Simulation summary

Within r2SCAN+rVV10, FeN3O3Br (space group P63mc) is found to have a theoretical direct band gap of 1.613 eV.

Ta4GaGeC2 (space group P-6m2) (lattice fixed to that of V4GaGeC2) was studied in r²SCAN, where its electronic DOS in a window of about ±0.2 eV centered on the Fermi energy equals 0.287 states/eV per atom.